Simulation summary

Calculations on a surface N atom (bonded to 2 H, and to O of the adsorbate; 1.2 Å above the adsorbate-free surface's top heavy atom) beside reacted atomic O (turned into H2NO (with NH2 from the slab, on Hf)) on aminated monoclinic HfO2(001) (bridging NH2: 3.8 nm⁻², bridging OH: 3.8 nm⁻²) (adsorption density 0.95 nm⁻²) with r2SCAN+rVV10 (remark: the surface is metastable, as it has a lower form; other products may be lower) yield a d_N-H of 1.02 Å and a nitrogen–oxygen bond distance to the adsorbate of 1.43 Å. Calculations on Mn interstitial inside the layer of free-standing monolayer 2H-MoSe2 with r2SCAN+rVV10 (remark: the same atoms are lower as another defect; such values missed their lab check) yield a trap level Et − Ev (+/0) of 0.47 eV, a trap depth Ec − Et (+/0) of 1.10 eV, a position of the +1/0 defect transition level relative to E_vac of -5.11 eV, a trap level Et − Ev (0/−) of 1.61 eV, a trap depth Ec − Et (0/−) of -0.04 eV and a position of the 0/-1 defect transition level relative to E_vac of -3.97 eV. Calculations on a pair made of interstitial F and P at the N position in alpha-gallium mononitride (charge +3, C1 symmetry, local vibrational mode: the 4th highest of 5, mainly a stretch of Ga-F, in a phonon gap) with DFT-r2SCAN (remark: its lab check passed, but had no case like this; the structure may be metastable in r2SCAN) yield a wave number within the harmonic approximation of 453 cm-1 and a ν̃_harm (¹⁴N → ¹⁵N at an N 1.71 Å from the defect P) of 450 cm-1. Calculations on the reaction Ga(Me2amd)* + F* + H(Me2amd)(g) → Ga(Me2amd)2* + HF(g) (Me2amd = N,N'-dimethylacetamidinate) at a top Ga atom (originally bonded to 6 F) on GaF3 (01-12) facet at its site of sixfold coordination (2.01 nm^2 surface supercell) with HSE06-D3(BJ)//r2SCAN+rVV10 (remark: not checked against measurements; a state may be metastable) yield a reaction energy of ligand uptake of 0.51 eV. Calculations on initially bare 4H-SiC(11-20), after adsorbing 22.4 H per nm² (1.07 nm² cell) with r2SCAN+rVV10 (remark: a rebuilt layer, which a real surface needn't reach; from a provisional projection) yield a H-C ICOHP (avg.), added H attached to 1 C of -8.59 eV and a mean H-C bond order (ICOBI) for added H bonded to 1 C of 0.90. Calculations on a regular Ge-Ge bond with added 2 H near the interface of GeO2 on Ge(001) (model 2) (0.0 Å into the Ge from interface 1) with DFT-HSE06 (remark: one site in one model; the passivant doesn't stay bonded at the defect) yield an integrated spin density in charge state +2 of 0.00 μ_B. Calculations on CH3CH2I* dissociation into C2H5* + I* on the Mo(110) surface at an acac coverage of 2.3 nm⁻² (1.75 nm² cell, acac: acetylacetonate) with rev-vdW-DF2 (remark: the layer has a lower arrangement that the search missed) yield a C-I bond length in the transition state (breaking bond) of 2.84 Å, a ν‡ (magnitude of the imaginary frequency, fixed slab) of 306 cm-1, a net charge on the adsorbate at the saddle point (Bader partitioning) of -0.43 e and a ZPE difference between transition state and initial state of -0.08 eV. Calculations on an ordered monolayer of C6H6O (R-OH → RO* + ½ H2, R = phenyl) on pristine (111) facet of Pt (2-molecule cell, 5 molecules/nm²) with rev-vdW-DF2 (remark: this kind of calculation missed its lab check) yield a height of the monolayer's topmost atom above that of the uncoated surface, excluding hydrogen atoms of 5.2 Å. With PBEsol on r2SCAN geometries, we obtain for interstitial W in NiSi2 (nickel disilicide) in Fm-3m, #225 (remark: not checked against measurements) an E_sol(W) vs. bulk W of 0.75 eV. Calculations on the aqueous AlCl2(H2O)-NH2 + HF reaction (Al–N cleavage, AlN cluster model) (3 additional explicit water molecules, 1 M etchant, pathway in which the metal first binds the incoming group) with ωB97M-V/SMD//B3LYP-D4 (remark: this method missed its lab check; the metal has fewer neighbors than in many solids, so may react far more easily than its film; the metal may hold too few waters; ωB97M-V's barriers on metals are below measured ones) yield a gas-phase electronic contribution to ΔG‡ at 25 °C of 100.9 kJ mol⁻¹, a continuum solvation contribution to the Gibbs energy of activation at 25 °C of -35.0 kJ mol⁻¹, a vibrational zero-point term in the activation Gibbs energy at T = 25 °C of -7.0 kJ mol⁻¹, a ΔH‡_thermal (25 °C, excl. ZPE) of 0.7 kJ mol⁻¹ and a -TΔS term in the Gibbs free energy barrier at 25 °C of -2.1 kJ mol⁻¹. Calculations on Bi diffusing by the vacancy mechanism in IrSi (iridium monosilicide) in Pnma, #62 (at a Si lattice site with a paired Si vacancy, cell axes ordered b < a < c, rich limits bounded by the pure elements or by spontaneously forming vacancies, no competing compounds included) with DFT-r2SCAN (remark: this method missed its lab check; an upper bound; diffusion in real samples may be far faster) yield a Q with thermal equilibrium vacancies (Ir-rich limit) of 2.92 eV and a Q with thermal equilibrium vacancies (Si-rich limit) of 4.38 eV. Calculations on La at the Zr position in monoclinic zirconium oxide (charge +2, spin 3/2, about C1 symmetry, nucleus: Zr with 7 O at 2.03 to 2.33 Å, 9.43 Å from the atom with the most spin) with r2SCAN on HSE06 geometries (remark: a lower, rearranged state exists; the isotropic part lacks core polarization; in a test radical the isotropic part was over 25% off the all-electron value) yield an anisotropic component (A∥ − A_iso)/2 of the ⁹¹Zr hyperfine tensor of -1.48 MHz. With r2SCAN+rVV10 on rev-vdW-DF2 geometries, we obtain for an ordered monolayer of the thiol C11H25NS (R-SH → RS* + ½ H2, R = 11-aminoundecyl) on pristine (110) face of RuAl (2-molecule cell, 3.19 molecules/nm²) (remark: this kind of calculation missed its lab check; r2SCAN+rVV10's magnetism here may be an artefact; such changes were mostly too negative) a change in work function after coating (Δφ) of -1.02 eV. Calculations on Sc on Al's site next to Zr on Al's site in wurtzite AlN in P63mc (in its lowest form at each charge) with DFT-HSE06 (remark: not checked against measurements) yield a relaxation volume ΔV_rel of the -1 charge state, Fermi energy at the valence band edge of 17.3 Å3, a relaxation volume for q = -1, EF at the CBM of 10.3 Å3, a biaxial strain coefficient of the formation energy ((001) plane, tensile strain positive) in charge state -1, Fermi energy at the valence-band maximum of -610 meV/%, a minimum ∂E_form/∂ε over orientations, uniaxial tension along [100] with lateral relaxation, charge state -1, Fermi level at Ev of -220 meV/% and a strain coefficient of the formation energy (tension positive) for uniaxial loading along [100] with free lateral relaxation, most positive over orientations, charge -1, Fermi level at EV of -215 meV/%. Calculations on (Zn, Hf) co-doped layered hexagonal AlN with 16.7% Zn and 16.7% Hf on the cation sites, layers held flat (in-plane lattice fixed to that of wurtzite (0001) at +2% biaxial strain, one Al32Zn8Hf8N48 special quasirandom structure) with HSE06 on r2SCAN+rVV10 geometries (remark: not checked against measurements) yield an anion-aligned VBM shift from the wurtzite film of 0.76 eV and a lowest unoccupied level with respect to that of the wurtzite film, using the anions for alignment of -0.54 eV. Calculations on an O atom (bonded to 2 Ga; 3.89 Å from the defect) at interstitial H (charge +1; as a hydroxyl; nearest metals Ga at 2.4 Å, Ga at 2.5 Å, Ga at 2.6 Å, In at 2.8 Å and Ga at 2.8 Å) in In-Ga-O in the amorphous phase (In:Ga at. ratio 1:5) with DFT-r2SCAN (remark: not checked against measurements; a learned potential made the glass; without the cell's charged background, about 0.2 eV higher per unit of positive charge; with the core hole its sign may differ) yield a ΔEB(O 1s, initial state) with respect to the pristine-film O average of -0.92 eV and a ΔEB(O 1s, initial state) with respect to the same site in the defect-free cell of 0.10 eV. Calculations on a Zn atom (bonded to 4 O at 1.93 to 2.02 Å) (the lower in coupling of 2 such) in a-InGaZnO (In:Ga:Zn = 1:3:6) (quenched sample no. 5, free of defects) with LAK on r2SCAN geometries (remark: such values missed their lab check; a learned potential made the glass; the sign means little, as η is near 1) yield a ⁶⁷Zn C_Q of -10.1 MHz. Calculations on the gas-phase oxygen transfer RhH(PF3)3 + N2O → RhH(O)(PF3)3 + N2 with transition-state theory with Eckart tunneling on ωB97M-V//ωB97X-D3(BJ) (remark: this method missed its lab check on rates; needs a change of spin, so may be far slower; a far lower saddle may exist) yield a log10 of the fraction of collisions leading to reaction at 100 °C (singlet path, high-pressure limit) of -27.7, a log10 of the fraction of collisions leading to reaction at 200 °C (singlet path, high-pressure limit) of -22.7, a log10 of the fraction of collisions leading to reaction at 300 °C (singlet path, high-pressure limit) of -19.4 and a log10 of the fraction of collisions leading to reaction at 400 °C (singlet path, high-pressure limit) of -17.0. With LAK on r2SCAN geometries, we obtain for an In atom (bonded to 5 O; to 6 O without the defect; 2.40 Å from the defect) at an O vacancy (charge 0; the missing O was bonded to 3 In and 1 Zn; nearest metals In at 2.1 Å, Zn at 2.1 Å, In at 2.1 Å, In at 2.4 Å and In at 3.8 Å) in amorphous In-Zn oxide (In:Zn = 5:1) (remark: such values missed their lab check, which had only other elements; a learned potential made the glass; it may ionize in a larger cell) a ¹¹⁵In nuclear quadrupole coupling constant (C_Q) of 231 MHz. Calculations on an isolated Cr adatom at the A-type step (square microfacet) of Ir(111) with transition-state theory on PBEsol with r2SCAN+rVV10's prefactor (remark: the same calculation in r2SCAN+rVV10 missed its lab check on barriers; the prefactor is assumed, and may be tenfold off) yield a per-path rate constant for interlayer exchange down the step at 25 °C of 0.088 s⁻¹, a per-path rate constant for interlayer exchange down the step at 100 °C of 44 s⁻¹, a per-path rate constant for interlayer exchange down the step at 250 °C of 53000 s⁻¹ and a per-path rate constant for interlayer exchange down the step at 400 °C of 2.7e+06 s⁻¹. With PBE0-D3(BJ) on r2SCAN+rVV10 geometries, we obtain for the reaction In-O + CH3OH → In-OCH3 + H-O of one molecule with one In-O bond in In2O3 with an amorphous structure (one In–O bond (2.24 Å, chosen for a low saddle-point energy), In under attack 5-fold coordinated by O, leaving O 4-fold by In at 97°, 101° and 135° to the bond) (remark: a learned potential made the glass; the molecule falls apart with no barrier) a computed zone-center band gap of the reacted supercell of 2.90 eV. With RPBE on r2SCAN geometries, we obtain for Sb at the Si position in TiSi (titanium monosilicide) in Pnma, #62 (remark: not checked against measurements) a Sb impurity formation energy, referenced to bulk Sb and bulk Si of 1.95 eV. With HSE06-D3(BJ)//r2SCAN+rVV10, we obtain for the etch step (*N)SiF3 + CH3F(g) → *N(CH3) + SiF4(g) (CH3F breaking the last Si-N back bond; once the site has reacted with 2 HF) on amorphous Si3N4 with 4.3 × 10¹⁴ F/cm² and 4.3 × 10¹⁴ NH/cm² (scission of the 1.67 Å bond at the Si with starting bonds Si-F 1.57, 1.58, 1.58 Å and Si-N 1.67 Å, in-plane cell area 1.16 nm²) (remark: r2SCAN+rVV10 missed its lab check on barriers; its edge-sharing tetrahedra may be unusually reactive; one patch of a glass that a learned potential made; one site of one small amorphous model; the surface is metastable, as it has a lower form) an energy barrier from the adsorbed reactants to the transition state of 2.97 eV, a transition-state energy relative to the separated reactants of 2.59 eV and a reverse barrier height measured from the adsorbed product state of 3.49 eV. Calculations on the aqueous reaction Si(NH2)3(NHSiH3) + H2O2 → NH3 + Si(NH2)2(OOH)(NHSiH3) (undissociated molecules at 1 mol/L in pure water, no explicit solvent) with r2SCAN-D4/SMD//B3LYP-D4 (remark: checked against only a few measurements) yield a reaction Gibbs energy ΔrG at 25 °C of -40.9 kJ mol⁻¹. Calculations on the saddle point for the gas-phase SiH2ClCH3 + BH3 → SiH3Cl + BH2CH3 ligand-exchange reaction (reaction path with spin multiplicity 1) with ωB97X-D3(BJ) yield a B-C distance (forming bond) of 1.71 Å and a BO_Mayer(B–C) of the forming bond of 0.78. Calculations on the gas-phase protolysis SiH3N(CH3)2 + CH3C(O)OH → SiH2(N(CH3)2)(OC(CH3)(O)) + H2 with r2SCAN-D4//ωB97X-D3(BJ) yield a 298 K reaction enthalpy of -103.2 kJ mol⁻¹. With HSE06-D3(BJ)//r2SCAN+rVV10, we obtain for the etch step *PH + HCl(g) → Cl (on 1 Ga) + *PH-H (HCl splitting its H-Cl bond; once the site has reacted with 1 HCl) on bare GaP(110) (1.25 nm² cell) (remark: not checked against measurements) an adsorption energy E_ads prior to reaction, with negative values for exothermic adsorption of -0.84 eV and a reaction energy from the separated reactants to the product of -0.55 eV. With DFT-r2SCAN, we obtain for a Zn atom (bonded to 4 O; 2.67 Å from the defect) at an O vacancy holding two H (charge 0; as two H on metals; the missing O was bonded to 1 Ga and 3 Zn; nearest metals Zn at 2.0 Å, Ga at 2.2 Å, Zn at 2.3 Å, Zn at 2.3 Å and Ga at 3.3 Å) in amorphous Ga-Zn oxide (Ga:Zn = 1:2) (remark: not checked against measurements; a learned potential made the glass; with the core hole its sign may differ) a ΔEB(Zn 1s, initial state) with respect to the pristine-film Zn average of -0.09 eV and a ΔEB(Zn 1s, initial state) with respect to the same site in the defect-free cell of 0.03 eV. With HSE06//r2SCAN+rVV10, we obtain for the reaction HF(g) → HF(surface, split or whole) on fluorinated anatase TiO2(001), with 4.7 terminal F per nm², after adsorbing 1.6 HF per nm² (1.28 nm² cell) (remark: not checked against measurements; a rebuilt layer, which a real surface needn't reach) an average reaction energy from zero to this coverage of -1.01 eV and an incremental reaction energy, averaged from 0.8 per nm² up to this coverage of -1.33 eV. Calculations on the recoil ejection of AlF from the surface of reconstructed amorphous Al2O3 with OH, then OH replaced by F at 3.6 per nm² (28.56 eV outward normal kick, whole AlF moiety with shared ligands, anchored by 4 Al-O and 1 F-Al bonds, Al 2.39 Å below the highest atom, 1.11 nm² cell, 0 K, 1 trajectory) with r2SCAN molecular dynamics (remark: a learned potential made the glass) yield a Δz(AlF, t = 4.98 fs) of 0.54 Å, a Δz(AlF, t = 10.23 fs) of 1.07 Å, a Δz(AlF, t = 14.8 fs) of 1.51 Å, a Δz(AlF, t = 20.57 fs) of 2.02 Å, a Δz(AlF, t = 27.42 fs) of 2.57 Å and a Δz(AlF, t = 34.05 fs) of 3.03 Å. With rev-vdW-DF2, we obtain for a cluster of 3 Zn atoms on the bare InP(110) surface (unreacted with the surface) (remark: the same calculation in r2SCAN+rVV10 missed its lab check; may include a change of the surface itself) an energy change on going from the flat-lying to the heaped or upright form of 0.50 eV. With PBEsol on HSE06 geometries, we obtain for a pair made of Sr at the Hf position and C at the O position in HfZrO4 (hafnium zirconate) in Pc, #7 (polar orthorhombic phase, Hf and Zr in alternate (001) planes, charge +1, spin 1/2, on the O site with 2 Hf and 2 Zr at a mean 2.19 Å, about C1 symmetry, nucleus: Zr with 6 O at 2.03 to 2.31 Å and 1 C at 2.28 Å, 2.28 Å from the atom with the most spin) (remark: this charge is never the stable one; the isotropic part is numerically unsure by about 3 MHz; the isotropic part lacks core polarization) an isotropic component of the ⁹¹Zr hyperfine tensor of -16.1 MHz.